Computed values

gas-phase ion-pair formation e⁻ + Te(OH)(OtBu) → Te(OH)⁻ + OtBu⁺ (rearranged) + e⁻ by B2GP-PLYP-D3(BJ)//ωB97X-D3(BJ) (remark: not checked against measurements) => thermochemical threshold energy at 0 K 6.58 eV
gas-phase dissociative ionization e⁻ + Rh(allyl)(CO)2 → Rh(CO)2 + allyl⁺ + 2 e⁻ by CCSD(T)//ωB97X-D3(BJ) (remark: not checked against measurements) => thermochemical threshold energy at 0 K 11.58 eV
gas-phase dissociative electron attachment e⁻ + GeEt4 → GeEt3 + C2H5⁻ by CCSD(T)//ωB97X-D3(BJ) (remark: not checked against measurements) => thermochemical threshold energy at 0 K 3.57 eV
gas-phase ion-pair formation e⁻ + SiCl(NMe2)2 → SiCl(NMe2)⁻ + NMe2⁺ (rearranged) + e⁻ by CCSD(T)//ωB97X-D3(BJ) (remark: not checked against measurements) => thermochemical threshold energy at 0 K 7.48 eV
gas-phase dissociative ionization e⁻ + NiCp(OH) → NiCp + OH⁺ + 2 e⁻ by CCSD(T)//ωB97X-D3(BJ) (remark: not checked against measurements) => thermochemical threshold energy at 0 K 17.03 eV
gas-phase dissociative ionization e⁻ + LaCl3(NMe3) → LaCl3⁺ + NMe3 + 2 e⁻ by PBE0-D3(BJ)//ωB97X-D3(BJ) (remark: not checked against measurements) => thermochemical threshold energy at 0 K 11.42 eV
the gas-phase dissociative ionization e⁻ + MnCp(CO)2(NCMe) → MnCp(CO)(NCMe) + CO⁺ + 2 e⁻, NCMe: acetonitrile by PBE0-D3(BJ)//ωB97X-D3(BJ) (remark: not checked against measurements; the double hybrid and the other functionals disagree; a ground state's spin is unsure) => thermochemical threshold energy at 0 K 15.58 eV
gas-phase dissociative electron attachment e⁻ + Se(NHMe)(NEtMe) → Se(NEtMe) + NHMe⁻ by CCSD(T)//ωB97X-D3(BJ) (remark: not checked against measurements) => thermochemical threshold energy at 0 K 1.63 eV
gas-phase dissociative ionization e⁻ + Co(vtms)(CO)(NO) → Co(CO)(NO)⁺ + SiMe3(vinyl) + 2 e⁻, vtms: vinyltrimethylsilane by r2SCAN-D4//ωB97X-D3(BJ) (remark: not checked against measurements) => thermochemical threshold energy at 0 K 9.78 eV
gas-phase ion-pair formation e⁻ + V(NtBu)Cl3 → V(NtBu)Cl2⁺ + Cl⁻ + e⁻ by B2GP-PLYP-D3(BJ)//ωB97X-D3(BJ) (remark: not checked against measurements) => thermochemical threshold energy at 0 K 8.52 eV
the gas-phase dissociative ionization e⁻ + BMe2(SiMe3) → BMe(SiMe3) + CH3⁺ + 2 e⁻ by B2GP-PLYP-D3(BJ)//ωB97X-D3(BJ) (remark: not checked against measurements) => thermochemical threshold energy at 0 K 13.93 eV
gas-phase ion-pair formation e⁻ + ZrCl3(hmds) → ZrCl3⁻ + hmds⁺ (rearranged) + e⁻, hmds: bis(trimethylsilyl)amido by PBE0-D3(BJ)//ωB97X-D3(BJ) (remark: not checked against measurements; a ground state's spin is unsure) => thermochemical threshold energy at 0 K 8.91 eV
gas-phase dissociative electron attachment e⁻ + Zr(NMe2)3(O2CH) → Zr(NMe2)3 + O2CH⁻ by r2SCAN-D4//ωB97X-D3(BJ) (remark: not checked against measurements) => thermochemical threshold energy at 0 K 2.13 eV
the gas-phase ion-pair formation e⁻ + YCl3(NHMe2) → YCl2(NHMe2)⁺ + Cl⁻ + e⁻ by CCSD(T)//ωB97X-D3(BJ) (remark: not checked against measurements) => thermochemical threshold energy at 0 K 7.66 eV
gas-phase ion-pair formation e⁻ + YCl3(NMe3) → YCl2(NMe3)⁺ + Cl⁻ + e⁻ by B2GP-PLYP-D3(BJ)//ωB97X-D3(BJ) (remark: not checked against measurements) => thermochemical threshold energy at 0 K 7.60 eV
reaction Cr(CO)4(PF3)(g) + e⁻ → Cr(CO)3(PF3)⁺(g) + CO(g) + 2e⁻ by B2GP-PLYP-D3(BJ)//ωB97X-D3(BJ) (remark: not checked against measurements; a ground state's spin is unsure) => thermochemical threshold energy at 0 K 9.81 eV